Calculations on Pb3Ti2SnO12 in P-1 with r2SCAN+rVV10 yield a volume of 12 Å³ per atom.
Calculations on Pd15MnAsS15 in #1 with HSE06 yield a calculated band gap of 0.1 eV.
Calculations on Mo2RbO6 in #65 with r2SCAN yield a bulk modulus of 103 GPa.
With r2SCAN, we obtain for FeZn2 in P4/mmm a volume of 16 Å³ per atom.
With r2SCAN+U, we obtain for the (201) surface of TaFeBa2O6 in #123 (remark: may be polar) a surface energy of 1.2 J/m².
With r2SCAN, we obtain for Zn4CuBa4Cs2Ge5Si24 in #82 a mean energy of a set of vacancies of 1.96 eV.
Calculations on SnPtNd in #189 with r2SCAN yield a bulk modulus of 110 GPa.
Calculations on Re2MnOsIr4 in Pmma with r2SCAN yield a volume of 14 Å³ per atom.
Calculations on Gd7HfV7SiO32 in Fmm2 with HSE06 yield a calculated least direct gap of 3.10 eV, a density of 5.51 g/cm³ and an energy above competing phases of 151 meV/atom.
Calculations on AuMgLi in #216 with r2SCAN yield a volume of 21 Å³ per atom.
With r2SCAN+rVV10, we obtain for the (001) surface of Cu2CsSb in #90 a work function of 1.4 eV.
Calculations on Y2OSe2 in Pnma with r2SCAN yield a density of 5.31 g/cm³ and a cohesive energy of 6.02 eV/atom.
Calculations on LiYAu4 in F-43m with LDA yield a density of 13.13 g/cm³, an energy above competing phases of 137 meV/atom and a states at Fermi level of 0.41 per eV per atom.
With r2SCAN, we obtain for Ba2Au12Ge7 in P-3 a formation energy of -0.2 eV per atom.
With r2SCAN, we obtain for SnAlAgSe4 in #82 a bulk modulus of 30 GPa.
With G₀W₀@r2SCAN, we obtain for Nd2(C2H10N2)(SO4)4 in #2 (remark: 4f levels left out) a calculated band gap by G0W0 of 9.58 eV.
With r2SCAN+rVV10, we obtain for ReBeON2H in #160 a net magnetic moment of 0.0 μB per atom.
With r2SCAN+rVV10, we obtain for NdAgCs2Cl6 in #225 a volume of 31 Å³ per atom.
With r2SCAN, we obtain for AcO in Fm-3m a formation energy of -2.8 eV per atom.
With HSEsol, we obtain for Mg11TlSe8S4 in #1 a volume of 25 Å³ per atom.
Calculations on the (011) surface of BaSr16Zn7W8O48 in P-1 with r2SCAN (remark: perhaps lowered by a distortion) yield a surface energy of 1.4 J/m².
Calculations on Bi3K4SbO12 in #146 with r2SCAN yield a formation energy of -1.4 eV per atom.
Calculations on PdIr5RhMn5Cr in #107 with r2SCAN yield a net magnetic moment of 0.0 μB per atom.
With r2SCAN+U, we obtain for Ni3Ga2GeO8 in P213 a bulk modulus of 207 GPa.